First-principles data

compound & space group & functional & calculated Eg [eV] \\
\hline
Zr4N5 & C2/m & N12 & 0.00 \\